Computed values

SiHF<sub>3</sub>* on the Ni-terminated δ-Ni<sub>2</sub>Si(100) surface (axes b < a < c) was studied in r2SCAN+rVV10//rev-vdW-DF2 (remark: the same calculation in rev-vdW-DF2 missed its lab check; some starts fell apart, so it may be short-lived), where its energy of adsorption (negative = exothermic) equals -1.36 eV and its formation energy (gas-phase references: HF, SiH<sub>4</sub>, H<sub>2</sub>) equals -5.51 eV.

Within CCSD(T)//ωB97X-D3(BJ), the gas-phase dissociative electron attachment e⁻ + Ge(OH)(OiPr) → Ge(OH)⁻ + OiPr (remark: not checked against measurements) is found to have an E<sub>th</sub> (thermochemical, 0 K) of 3.56 eV.